Calculations on the (11-20) surface of BaIr [P6$_3$/mmc, hexagonal] (7.9 Å slab) with HSE (remark: doubtful) yield a work function of 2.59 eV.